crystal  space group  case  theory  surface energy per unit area [J m-2]
Au-Sn compound Au₂Sn₃  P6₃/mmc, No. 194  (0001) surface, 19.7 Å thick layer  PET-MAD-S 1.6 (machine-learned potential)  0.6
Cd₅SSeTe₃  Cm, No. 8  (010) surface, 8.9 Å thick layer  DFT (PBEsol)  0.3